Formula & Symmetry & System & Method & Remark & Result \\
\hline
Nb2VW & P4/mmm & Zr substituting for V, 1 in 8 & AM05 & not the ground state; doubtful & average DOS within approximately ±0.4 eV of the Fermi level 1.230 states/eV per atom \\
Mg2Nb16C9 & C2/m, no. 12 & dopant pair: middle & r2SCAN & - & shortest Mg–Mg distance 4.355 angstrom \\
Ta4NiP & P4/mcc, no. 124 & (101)-oriented surface, 3.8 Å thick film & PBEsol & - & surface energy σ 2.6 J m⁻² \\
Nb12Pd3In & Pmmm & neutral Nb vacancy (site 4 of 5), 32-atom cell & PBEsol & - & average DOS within approximately ±0.4 eV of the Fermi level 1.061 states/eV per atom \\
TiPt2Cu & P4/mmm, no. 123 & Zn replacing Cu, site fraction 1/8 & r2SCAN & - & average DOS within approximately ±0.4 eV of the Fermi level 0.431 states/eV per atom \\
zinc tungstate & - & (001)-oriented film, thickness ≈ 8 Å, indexed as {101} in the underlying tetragonal cell & HSE12 & - & conduction band minimum below the vacuum level 4.6 eV \\
Heusler NbCo2Al & Fm-3m & Sc substituting for Nb, 1 in 8 & PBEsol & - & ΔE_sub -0.6 eV \\
LiFeCl4 & I-4 & (100) surface, 11.1 Å film & SCAN+rVV10 & doubtful: it includes the strain energy of another functional's geometry & surface energy σ 0.2 J m⁻² \\
NbW4Mo & Cmm2, no. 35 & (010)-oriented surface, 13.4 Å thick film & PBEsol & - & average DOS within approximately ±0.2 eV of the Fermi level 0.627 states/eV per atom \\
Co5Pt6Cu & Cmmm, no. 65 & (010)-oriented surface, 5.7 Å thick film & PBEsol & - & workfunction 5.3 eV \\
Hf2V3Co & R-3m & neutral N interstitial, 24-atom cell, from the pure elements & PBEsol & - & defect formation energy -1.3 eV \\
BaHfP2 & R-3m, no. 166 & (11-20)-oriented surface, 3.9 Å thick film & PBEsol & - & theoretical Eg (direct) 1.011 eV \\
Pt2Sn3 & P6_3/mmc, no. 194 & - & HSE06 & - & average DOS within approximately ±0.4 eV of the Fermi level 0.261 states/eV per atom \\
TiNi2Si2 & I4/mmm, no. 139 & neutral antisite Ti on the Si sublattice, vs. pure elements, 25 atoms/cell & HSE06 & doubtful: it includes the strain energy of another functional's geometry & defect formation energy 2.2 eV \\
chalcopyrite ZnGeP2 & I-42d & - & PET-OMat-S (machine-learned potential) & - & shear modulus (VRH average) 50.26 GPa; Young's modulus (Voigt–Reuss–Hill average) 123.0 GPa; second-order elastic constant C11 120.1 GPa; second-order elastic constant C12 53.05 GPa; second-order elastic constant C13 50.39 GPa; second-order elastic constant C33 120.9 GPa \\
Nb4WCr3N4 & Amm2, no. 38 & - & r2SCAN & - & length of lattice vector a 3.034 angstrom; length of lattice vector b 6.060 angstrom; length of lattice vector c 14.95 angstrom \\
Sc3RhCo2Ge3 & Amm2 & (010) surface, 5.5 Å film & HISS & - & theoretical bandgap energy 0.0 eV \\
GaAlS3 & - & neutral S-site vacancy (next to 2 Al and 1 Ga) in a sheet, cell size N_atoms = 20 & r2SCAN & doubtful & conduction band minimum below the vacuum level 4.0 eV \\
CaNi4O8 & R-3m, no. 166 & - & PBEsol+SOC & - & average DOS within approximately ±0.4 eV of the Fermi level 0.620 states/eV per atom; largest single-site spin moment (m_max) 1.174 Bohr magnetons; largest magnitude of the atomic orbital moment μL 0.086 Bohr magnetons \\
AgIn4Bi & Pm, no. 6 & Pb replacing In (site 3 of 4), x_Pb = 12.5% & PBEsol & - & average DOS within approximately ±0.4 eV of the Fermi level 0.427 states/eV per atom \\
GeAs2Te4 & R-3m, no. 166 & Cu replacing Ge, site fraction 1/4 & vdW-DF3-opt1 & - & theoretical widest gap in the density of states around EF 0.204 eV; theoretical HOMO-LUMO gap 0.000 eV \\
CoSiGe & F-43m, no. 216 & - & HSE06 & - & theoretical bandgap energy 0.0 eV \\
TiNb2Mn3 & P4/mmm, no. 123 & - & PET-OMat-S (machine-learned potential) & - & heat of formation -0.2 eV per atom \\
B3NPAs & Cm & neutral B vacancy (next to 2 N), 24-atom cell & PBEsol & - & average DOS within approximately ±0.4 eV of the Fermi level 0.178 states/eV per atom \\